Calculated properties

crystal  system  method  remark  net Cu growth per cycle (100 °C) [atoms/nm²]
thermal ALD of Cu on Cu(111) from Cu(hfac)(cod), then O2, then H2  doses: 10 Pa for 2 s then 100 Pa for 10 s then 100 Pa for 10 s, with 5 s purges, cod: 1,5-cyclooctadiene, hfac: hexafluoroacetylacetonate  a mean-field microkinetic model on r2SCAN+rVV10//rev-vdW-DF2 (worse than guessing on published processes)  this model missed its lab check; the precursor already loosens a ligand as it lands; the model has no sink for the precursor's carbon, so any that stays limits growth; saturation is unsure, as dense layers rebuild the surface; no growth of Cu, with solid C favoured; that may be false, as this functional puts deposition too far uphill  0.00